Formula & Symmetry & System & Functional & Remark & Result \\
\hline
cubic yttrium sesquioxide & - & substitutional Bi impurity at the Y site, charge -3, spin 1/2, on the Y site with 6 O at a mean 2.28 Å, about C1 symmetry, nucleus: Bi with 2 O at 2.36 to 2.41 Å, part of the defect and with the most spin & r2SCAN on HSE06 geometries & this charge is never the stable one; the isotropic part lacks core polarization & isotropic ²⁰⁹Bi hyperfine coupling a -1575 MHz; axial ²⁰⁹Bi hyperfine coupling b (A∥ = a + 2b) 625 MHz \\
molybdenum mononitride (MoN) & Pnma, orthorhombic & Os interstitial & r²SCAN & - & Bader charge of Os 0.45 e; magnetic moment of Os 0 μB; relaxation volume 22.5 Å³; shortest Os-N distance 1.90 Å; shortest Os-Mo distance 2.47 Å \\
Rh(hfac)(CO)₂* → Rh(hfac)(CO)* + CO* step on a rhodium(111) surface precovered with 10.2 silicon atoms per nm² & - & 1.57 nm² cell, hfac: hexafluoroacetylacetonate & optB88-vdW//rev-vdW-DF2 & the same calculation in rev-vdW-DF2 missed its lab check on clean surfaces' barriers; the surface itself rearranges; the barrier may be too high, as the path starts above the reactants' lowest state & activation barrier from the adsorbed reactant 1.24 eV \\
N₂H₄(ads) → NH₂NH(ads) + H(ads) on Mo(110) at a CO precoverage of 7.1 nm⁻² & - & simulation cell of 1.12 nm² in the surface plane & harmonic transition-state theory on rev-vdW-DF2 & this method missed its lab check on clean surfaces' barriers & log10 of the forward rate constant in s⁻¹ (200 °C) 4.3; log10 of the forward rate constant in s⁻¹ (300 °C) 5.9; log10 of the forward rate constant in s⁻¹ (400 °C) 7.0; log10 of the backward rate constant in s⁻¹ (300 °C, per site at unit coverages) -1.4 \\
α-quartz SiO2 & P3221 & Zr on Si's site next to interstitial O, charge +1, spin 1/2, about C1 symmetry, nucleus: Si with 4 O at 1.60 to 1.62 Å, 3.61 Å from the atom with the most spin & DD-PBE0 on HSE06 geometries & - & net spin on the atom (in its Voronoi cell) 0.000 electrons \\
the reaction SiHN(C(CH3)(NCH3))(CH3)* → Me-amd* + SiH* on Co(0001) & - & Me-amd: N,N'-dimethylacetamidinate & r2SCAN+rVV10//rev-vdW-DF2 & not checked against measurements & reaction energy (each species adsorbed separately) -0.02 eV \\
α-Al2O3 & R-3c & Re on Al's site, charge -1, spin 1/2, about C1 symmetry, nucleus: Al with 6 O at 1.85 to 2.00 Å, 3.55 Å from the atom with the most spin & DD-PBE0 on HSE06 geometries & - & quadrupole coupling eQVzz/h of ²⁷Al -5.46 MHz; net spin on the atom (in its Voronoi cell) 0.004 electrons \\
aluminium arsenide (AlAs) & - & complex formed by a substitutional Be impurity at the Al site and the H interstitial, charge 0, C3v symmetry, atom: the defect's Be, with 1 H and 3 As as neighbours & r²SCAN & - & single-atom (Einstein) wavenumber (stiffest axis, with all other atoms held) 515 cm-1; single-atom (Einstein) wavenumber (middle axis, with all other atoms held) 514 cm-1; single-atom (Einstein) wavenumber (softest axis, with all other atoms held) 304 cm-1 \\
amorphous 3:2:1 indium-gallium-zinc oxide & - & Ga atom (neighbours O at 1.82, 1.83, 1.84 and 1.93 Å; nearest metal In at 3.10 Å; 2.08 Å from the defect) at an O vacancy (charge +2; the missing O was bonded to 1 In, 1 Ga and 1 Zn; nearest metals Ga at 2.1 Å, Zn at 2.1 Å, In at 2.2 Å, Ga at 3.1 Å and Ga at 3.3 Å) & HSE06 ΔSCF on r2SCAN geometries & not checked against measurements; a learned potential made the glass; without the cell's charged background, about 0.2 eV higher per unit of positive charge & core-level Ga 2p binding-energy shift (relative to its element's mean in the defect-free film) 0.59 eV \\
HfB2 & P6/mmm & H trapped at a vacancy of B, H next to 1 B & PBEsol on rescaled r2SCAN geometries & not checked against measurements & binding energy of interstitial H to the vacancy (positive if they attract, without zero-point energy) 1.92 eV; binding energy of interstitial H to the vacancy (positive if they attract, with zero-point energy from r2SCAN) 2.00 eV \\
aqueous cleavage of the Si-H bond of SiF3-H by F⁻ with NH4⁺ & - & extra explicit H2O: 3, etchant: 1 mol/L, preassociated, mechanism: associative & PBE0-D3(BJ)/SMD//B3LYP-D4 & this method missed its lab check & Gibbs energy of the reactant complex relative to the separated reactants (25 °C) 31.5 kJ/mol; Gibbs energy of the first intermediate relative to the separated reactants (adduct, 25 °C) -26.1 kJ/mol; Gibbs energy of the second transition state relative to the separated reactants (Si-O forms, 25 °C) -5.7 kJ/mol; Gibbs energy of the second intermediate relative to the separated reactants (adduct, 25 °C) -8.4 kJ/mol; Gibbs energy of the third transition state relative to the separated reactants (Si-H breaks and 3 H transfers, 25 °C) 34.5 kJ/mol; Gibbs energy of the product complex relative to the separated reactants (25 °C) -105.7 kJ/mol \\
zinc-blende GaAs & F-43m & Si on As's site next to a vacancy of Ga, charge -1, spin 1/2, about Cs symmetry, nucleus: As with 3 Ga at 2.42 to 2.46 Å, 3.74 Å from the atom with the most spin, mean of 2 alike & DD-PBE0 on HSE06 geometries & this charge is never the stable one & quadrupole coupling eQVzz/h of ⁷⁵As -42.8 MHz; net spin on the atom (in its Voronoi cell) 0.037 electrons \\